DFT results

According to r2SCAN meta-GGA, hexagonal B₂Ti (space group P6/mmm) (AlB₂-type, uniaxial tension along [2-1-10], other stress components relaxed) (remark: this method missed its lab check; in r2SCAN an instability sets in before the peak) has a theoretical tensile strength, taken at the first true-stress peak of 75.0 GPa and a σ_ideal/E of 0.115.
At the DFT (PBEsol) level, BN (space group P63mc) (wurtzite structure, in tension along [0001], other stresses relaxed) (remark: the same calculation in r2SCAN missed its lab check) shows a theoretical tensile strength, taken at the first true-stress peak of 60.5 GPa.
According to HSE06 on r2SCAN+rVV10 geometries, rhombohedral Sb₂Te₃ (space group R-3m) (tetradymite structure, stretched along [2-1-10] under uniaxial stress) (remark: the same calculation in r2SCAN+rVV10 missed its lab check; a rough estimate, from a coarse k-mesh; in r2SCAN+rVV10 an instability sets in before the peak) has an ideal tensile strength, estimated at r2SCAN+rVV10's peak strain of 7.71 GPa.
According to r2SCAN meta-GGA, Hg substituting for Al at the Σ9 (221)[1-10] symmetric tilt grain boundary in fcc Al (one Hg atom per 0.48 nm² of boundary, pulled along its normal at 0 K with the lateral lattice held, 80-site bicrystal 5.6 Å across at its narrowest with boundaries 14 Å apart) (remark: not checked against measurements; a rearranged structure's, as it gave way in part first, so it may depend much on the loading steps; usually a few % past an instability) has a theoretical tensile strength from the maximum of the normal stress–strain curve of 7.6 GPa.
At the r2SCAN meta-GGA level, ordered Mg-for-Cu substitution (1 per 16 Cu sites) in Cu (space group Fm-3m) (neutral Cu₁₅Mg cell of space group Im-3m, uniaxial tension along [110], other stress components relaxed) (remark: not checked against measurements; earlier instabilities weren't tested) shows a theoretical tensile strength, taken at the first true-stress peak of 4.56 GPa, an engineering strain at the peak of the tensile stress–strain curve of 7.5 % and a Δσ_ideal/σ_ideal(pure host) of -16.1 %.
According to RPBE, cubic AlMo₃ (space group Pm-3n) (Cr₃Si-type, uniaxial tension along [110], other stress components relaxed) (remark: the same calculation in r2SCAN missed its lab check) has a theoretical tensile strength, taken at the first true-stress peak of 28.0 GPa.
According to DFT (PBEsol), ordered Re-for-Mo substitution (1 per 16 Mo sites) in Mo (space group Im-3m) (uncharged Mo₁₅Re ordered cell, symmetry Pm-3m, pulled along [100] under uniaxial stress) (remark: not checked against measurements; earlier instabilities weren't tested) has a theoretical tensile strength, taken at the first true-stress peak of 28.7 GPa, an engineering strain at the peak of the tensile stress–strain curve of 12.5 % and a Δσ_ideal/σ_ideal(pure host) of -4.8 %.
At the HSE06 on r2SCAN geometries level, cubic AlP (space group F-43m) (under uniaxial tension along [111], all other stress components relaxed) (remark: the same calculation in r2SCAN missed its lab check) shows an ideal strength in tension, estimated at the strain where the r2SCAN stress peaks of 18.4 GPa.